Calculated properties

- Mn3C in Pnma: PBEsol volume 8.8 Å³ per atom
- Ni4Pd in I4/m: r2SCAN volume 11.5 Å³ per atom